With r2SCAN+rVV10, we obtain for the (0001) face of BaScPt3 (space group P-3m1, no. 164) a surface energy σ of 0.5 J/m². Calculations on the (010) surface of Zn2SnSiN4 (space group Pc) with r2SCAN+rVV10 yield a surface energy σ of 2.1 J/m². Calculations on rock-salt YP (space group Fm-3m, no. 225) with r²SCAN yield a calculated bandgap energy of 0.0 eV. In the lab, YP (Fm-3m) shows a band gap of 1.0 eV. With r²SCAN, we obtain for Nb3O4N2 (space group I4/mcm, no. 140) a density ρ of 5.53 g/cm^3, an energy above the convex hull of competing phases of 263 meV atom⁻¹, a cohesion energy of 6.47 eV atom⁻¹ and a total DOS at the Fermi energy of 0.23 per eV per atom. Calculations on β-Li3TaO4 (space group C2/c) with an optimally tuned hybrid (PBE-based, with a spin-orbit correction) yield a calculated direct–fundamental bandgap difference (optimally tuned hybrid functional) of 0.07 eV. With the study of adsorption in HSE06+D4 (starting from r2SCAN's structures), we obtain for the (110) face of Ni2CuAl (space group Fm-3m, no. 225) a COOH adsorption energy (HSE06+D4) of -1.89 eV, a HCOO adsorption energy (HSE06+D4) of -2.22 eV and an adsorption energy of COOH relative to that of HCOO at the HSE06-D4 level of 0.33 eV. With r²SCAN, we obtain for spinel Ag2WO4 a heat of formation of -1.4 eV atom⁻¹. In experiments on Ag2WO4 (phase not stated), the formation enthalpy is -221.2 kcal/mol, or -1.37 eV/atom (298 K). With r2SCAN+rVV10, we obtain for KLiO (space group P4/nmm) a magnetization M of 0.0 μ_B/atom. Calculations on Sc5Te4Se4 (space group P1, no. 1) with r2SCAN+rVV10 yield a B0 of 45 GPa. Calculations on Cs3AlP2 (space group C2/m, no. 12) with r2SCAN+rVV10 yield a calculated bandgap energy of 1.5 eV. With r²SCAN, we obtain for the (100) surface of Ir3Si4 (space group Pnma) a surface energy σ of 1.7 J/m². Calculations on Y2Zn4HfO4S5 (space group P-4m2, no. 115) with r²SCAN yield a heat of formation of -2.2 eV atom⁻¹. With r²SCAN, we obtain for the (100) surface of Ba2TiO4 (space group P21/c) a surface energy σ of 0.7 J/m². With DD-RSH-CAM with spin-orbit coupling, we obtain for Be2AsN3 (space group Cmc21, no. 36) a calculated energy by which the lowest direct gap exceeds the band gap with the DD-RSH-CAM functional of 0.31 eV. Calculations on KHf2Au3Ga3 (space group P-6m2, no. 187) with r2SCAN+rVV10 yield a heat of formation of -0.5 eV atom⁻¹. Calculations on Zr7Sb2N6 (space group P-3m1, no. 164) with r²SCAN yield a heat of formation of -1.6 eV atom⁻¹.